Computed values

Q: What does DFT (PBEsol) give for ordered PbSn0.5Ge0.5S3 (space group #38)?
A: The E_f is -0.37 eV/atom.